DFT results

formula, space group, theory, result
Br2 Rb2 S2 U1, #139, r²SCAN+rVV10, energy above hull 72 meV/atom; cohesive energy 4.23 eV/atom; density 4.38 g/cm³
Np1 O6 Ra3, #12, r2SCAN meta-GGA, "sizes of spin moments (with spin-orbit coupling, Np) 0.96 μB"
Mg3Rh4Ge, I4/mmm, r2SCAN meta-GGA, colour CIELAB (L*) 78; colour CIELAB (a*) -1; colour CIELAB (b*) 2; colour CIELAB (C*) 3
Al11 Rh1 Y1, #12, r2SCAN meta-GGA, interband ε2 (3 eV) 17; interband ε2 (5 eV) 5.7